DFT (r2SCAN) run on interstitially dissolved B at the (110) twin boundary in NiSi of MnP type, energetically preferred interstitial position, 0.68 nm² of boundary area per solute atom (remark: not checked against measurements) finished: E_segr vs interstitial solute in bulk NiSi (<0 = bound) = -0.45 eV